{"formula": "BiAlO3", "sg": "R3m", "case": "-1% (0001) biaxial strain", "xc": "PBE", "lattice constant a [Å]": 5.366, "lattice constant c [Å]": 6.820, "density [g/cm³]": 8.318, "mean distance to the nearest neighbour [Å]": 1.953, "shortest distance from Al to its first shell of neighbours [Å]": 1.870, "longest distance from Al to its first shell of neighbours [Å]": 1.986, "measured": "unstrained BiAlO3 (perovskite, R3c): density 8.201 g/cm³ (from unit-cell volume)"}
{"formula": "ordered CdS0.5Se0.5", "sg": "P3m1", "xc": "PBE", "lowest optical phonon at the zone centre (negative if imaginary) [cm⁻¹]": 38.57}
{"formula": "Si2N2O", "sg": "Cmc21", "case": "(010)-plane biaxial strain: +3.6%, cell clamped out of plane", "xc": "PBEsol", "remark": "without LO-TO splitting", "top optical phonon [cm⁻¹]": 977}
{"formula": "K4CdP2", "sg": "R-3m", "case": "+1.6% uniaxial strain along [11-20], other dimensions held", "xc": "r2SCAN", "remark": "doubtful", "static permittivity": 8}
{"formula": "Tl4TiCrO6", "sg": "C2/c", "xc": "PBE+U", "lattice constant a [Å]": 5.485, "lattice constant b [Å]": 9.661, "lattice constant c [Å]": 14.60, "β of the conventional cell [°]": 93.20}
{"formula": "NbReS2Se2", "sg": "P-6m2", "case": "uniaxial strain ∥ [1-100]: -1%", "xc": "rev-vdW-DF2", "density of states within about 0.2 eV of the Fermi level [states/eV per atom]": 0.750, "energy relative to the unstrained cell [meV/atom]": 0.721, "uniaxial stress, positive in tension [GPa]": -1.012}
{"formula": "ThGa2C", "sg": "R-3m", "xc": "PBEsol", "bulk modulus [GPa]": 98}
{"formula": "PbZnSSe", "sg": "Amm2", "xc": "LDA", "energy of formation [eV per atom]": -0.4}
{"formula": "TaNb2N3", "sg": "Amm2", "case": "uniaxial strain ∥ [100]: -1%", "xc": "PBE", "density of states within about 0.4 eV of the Fermi level [states/eV per atom]": 0.203, "energy relative to the unstrained cell [meV/atom]": 1.887, "uniaxial stress, positive in tension [GPa]": -5.564}
{"formula": "ordered Sn0.5Ge0.5Sb2Te4", "sg": "R-3m", "xc": "HSE06", "computed smallest direct gap [eV]": 0.485}
{"formula": "ordered Sn0.5Ge0.5", "sg": "P63mc", "xc": "r2SCAN", "bulk modulus [GPa]": 55}
{"formula": "Co2PF", "sg": "R-3m", "xc": "CHGNet 0.3.0 (machine-learned potential)", "remark": "doubtful: it relaxed to a cell whose proportions differ from the given one's by over 8%", "shear modulus (Hill average) [GPa]": 14.04, "Young's modulus (Hill average) [GPa]": 40.31, "elastic constant C11 [GPa]": 109.3, "elastic constant C12 [GPa]": 70.79, "elastic constant C13 [GPa]": 116.4, "elastic constant C33 [GPa]": 295.2}
{"formula": "NbTa2C3", "sg": "P-3m1", "xc": "rev-vdW-DF2", "density of states within about 0.4 eV of the Fermi level [states/eV per atom]": 0.328}
{"formula": "BaSnNb2O6", "sg": "P4/mmm", "xc": "MACE-MPA-0 (machine-learned potential)", "bulk modulus [GPa]": 175}
{"formula": "TaMoSe4", "case": "free-standing 2D crystal, ΔL/L0 = +2% along the in-plane direction orthogonal to a shortest lattice vector, other dimensions clamped", "xc": "SCAN", "computed band gap [eV]": 0.0}
{"formula": "Mo", "case": "uniaxial strain ∥ [111]: +1.2%", "xc": "PW91", "density of states within about 0.2 eV of the Fermi level [states/eV per atom]": 0.623, "mean Fermi velocity [10⁵ m/s]": 8.080}